Crystal, Symmetry, System, Functional, Remark, Electron affinity [eV], measured
Cs4PbO4(100) surface, "P21/c, No. 14", "terminated by Cs over Cs and O, from the bulk band edges", hybrid DFT (HSE06), -, 0.25, -
ordered CuGaTe1.5Se0.5(110) surface, "C2, No. 5", "terminated by Se over Ga, from the bulk band edges", hybrid DFT (HSE06), -, 4.06, -
Ba(AsF6)2 (barium hexafluoroarsenate), "P1, No. 1", "(001) slab, terminated by F over F, F and As, from the bulk band edges", hybrid DFT (HSE06), -, 4.39, -
La2TiO5(001) surface, "Pnma, No. 62", "terminated by O over La, from the bulk band edges", hybrid DFT (HSE06), -, 0.92, -
LiGaSi2O6 clinopyroxene(100) surface, "C2/c, No. 15", "terminated by O over O and Si, from the bulk band edges", DFT (r2SCAN), -, 3.88, -
Ag2GaBS4, I-4, "(101) surface, ending in S over B, from the bulk band edges", DFT (r2SCAN), -, 4.02, -
Rb2ZrF6, P-3m1, "(01-11) surface, ending in 2 F over F, from the bulk band edges", hybrid DFT (HSE06), -, 1.30, -
type-II clathrate germanium(111) surface, "Fd-3m, No. 227", "terminated by 6 Ge over 3 Ge, from the bulk band edges", hybrid DFT (HSE06), -, 4.06, "Ge (cubic, Fd-3m): electron affinity 4 eV"
Al(OH)2Br·2H2O(010) surface, "C2/c, No. 15", "terminated by 2 H over 2 O, from the bulk band edges", r2SCAN+rVV10, -, 1.52, -
Mg7NiO8(001) surface, "P4/mmm, No. 123", "terminated by MgNiO2 over Mg2O2, from the bulk band edges", r2SCAN+U, -, 1.32, -
ordered SrTe0.2Se0.8(310) surface, "I4/m, No. 87", "terminated by Sr over Sr3TeSe4, from the bulk band edges", r2SCAN+rVV10, -, 2.32, -
CdZn4O5, I-4m2, "(1110) surface, ending in CdZn4O5 over CdZn4O5, from the bulk band edges", hybrid DFT (HSE06), -, 4.84, -
NiSi3P4(102) surface, "I-42m, No. 121", "terminated by NiSi3P4 over NiSi3P4, from the bulk band edges", DFT (r2SCAN), -, 4.71, -
Ca4NiO6, R-3c, "(10-11) surface, ending in O over 2 Ca, from the bulk band edges", r2SCAN+U, -, 2.37, -
Ba2TaO5(101) surface, "Pnma, No. 62", "terminated by 2 O over Ba, from the bulk band edges", hybrid DFT (HSE06), -, 3.98, -
NaPrTe2, Fd-3m, "(211) surface, ending in half a plane of NaPrTe2 over NaPrTe2, from the bulk band edges", hybrid DFT (HSE06), 4f levels left out, 3.50, -
ordered SiSe0.5S1.5(20-1) surface, "Cm, No. 8", "terminated by S over Se, from the bulk band edges", r2SCAN+rVV10, -, 3.40, -
BeGeAsP(010) surface, "Cc, No. 9", "terminated by BeP over GeAs, from the bulk band edges", DFT (r2SCAN), -, 4.37, -
VP2O7(10-1) surface, "P21, No. 4", "terminated by O (out of 3 O) over O, P2O, 2 O (out of 3 O) and O, from the bulk band edges", r2SCAN+U, -, 8.63, -
triclinic cobalt(II) metavanadate(010) surface, -, "terminated by O (out of 3 O) over 2 O (out of 3 O) and V, from the bulk band edges", hybrid DFT (HSE06), -, 5.27, -
C12H8FeN10(001) surface, "C2/m, No. 12", "terminated by H over N, from the bulk band edges", r2SCAN+rVV10, -, 3.11, -
wolframite-type indium orthovanadate(11-1) surface, -, "terminated by 2 O over O, from the bulk band edges", hybrid DFT (HSE06), -, 5.17, -
LiCaSb(001) surface, "Pnma, No. 62", "terminated by Ca over Sb, from the bulk band edges", DFT (r2SCAN), -, 1.56, -
Ca2ZrS4(010) surface, "Pbam, No. 55", "terminated by Ca over S, from the bulk band edges", DFT (r2SCAN), -, 4.01, -